First-principles data

Compound	Theory	Remark	Result
the reaction cyclo[CH2CHCHCHCHCH]* → C6H6* + H* on Mo/N-terminated β-Mo2N(001)	harmonic transition-state theory on RPBE//rev-vdW-DF2	-	log10 of the rate constant of the forward reaction in s⁻¹ at 200 °C 11.0; log10 of the rate constant of the forward reaction in s⁻¹ at 300 °C 11.3; log10 of the rate constant of the forward reaction in s⁻¹ at 400 °C 11.6; log10 of the reverse rate coefficient in s⁻¹ per surface site at 300 °C, for unit coverages of the reacting species 4.3
H* + TiI<sub>2</sub>* → HI* + TiI* on Al-terminated Al<sub>3</sub>Ti(110)	harmonic transition-state theory on RPBE//rev-vdW-DF2	only an estimate, as no saddle converged	log10 of the forward reaction rate per site in s⁻¹ at unit coverages and 200 °C -4.9; log10 of the forward reaction rate per site in s⁻¹ at unit coverages and 300 °C -1.7; log10 of the forward reaction rate per site in s⁻¹ at unit coverages and 400 °C 0.5; log10 of the reverse rate coefficient in s⁻¹ per surface site at 300 °C, for unit coverages of the reacting species 11.4